Formula	Symmetry	System	Theory	Remark	Result
GaAlPSb	R3m	-	DFT-r2SCAN	-	hole effective mass (harmonic mean over directions) 0.169 m_0
monoclinic Na2AgAl3O6	C2/c, No. 15	-	AM05	doubtful	hole effective mass (harmonic mean over directions) 1.706 m_0
rhombohedral LaBi2FeO6	R3, No. 146	-	DFT (LDA)	doubtful	hole effective mass (harmonic mean over directions) 2.023 m_0
KAgTa2O6	R32	-	DFT-PBE	doubtful	hole effective mass (harmonic mean over directions) 1.693 m_0
rhombohedral ordered Cd0.25Zn0.75S0.25Se0.75	R3m, No. 160	+1% uniaxial strain along [1-100]	DFT-r2SCAN	-	hole effective mass (harmonic mean over directions) 0.332 m_0; energy difference ΔE with respect to the unstrained lattice 0.465 meV/atom; σ_uniaxial (tensile > 0) 0.709 GPa
monoclinic tungsten trioxide	P2_1/c, No. 14	+2.4% shear strain between [010] and [100]	DFT-PBEsol	doubtful: the cells may differ in a second way, such as a distortion that only some of them made, so their differences needn't come from the stated change	hole effective mass (harmonic mean over directions) 1.874 m_0; energy difference ΔE with respect to the unstrained lattice 2.873 meV/atom; stress in shear 1.456 GPa
rhombohedral Sn3PtS7Se	R3m, No. 160	-	DFT-PBE	-	hole effective mass (harmonic mean over directions) 0.852 m_0
trigonal ordered WSe0.25Te1.75	P3m1, No. 156	-	rev-vdW-DF2	-	hole effective mass (harmonic mean over directions) 1.359 m_0